Computed values

crystal	system	method	remark	trap energy E_T − E_V for the +2/0 transition, with respect to the a-ZrO2 valence band [eV]
near-interfacial V_O in an amorphous ZrO2/Al2O3 bilayer, both layers amorphous	3.0 Å deep in the a-Al2O3 layer measured from interface 1, bonded to 3 Al	TASK	one site in one model; the glass itself may hold the carrier; not converged with the cell's size; a lower structure may be missing; the same calculation in HSE06 missed its lab check	3.86